Calculated properties

(101) face of α-cristobalite (SiO2) bearing 4.9 single silanols (≡Si–OH) per square nanometre, reaction O-SiI3* + NH3 → O-SiI2(NH2)* + HI (co-reactant's ligand exchange; following O-H* + SiI4 → O-SiI3* + HI; the grafted Si is bonded to one O of the surface), cell area 1.63 nm²
functional: HSE06-D3(BJ)//r²SCAN+rVV10 with a CCSD(T) cluster correction
remark: r2SCAN+rVV10 missed its lab check on barriers
activation barrier (from the adsorbed state): 0.61 eV
transition-state energy (relative to the separated reactants): -0.04 eV
reverse barrier (from an intermediate): 0.61 eV
overall barrier (largest rise from any state to a later one, desorption included): 0.61 eV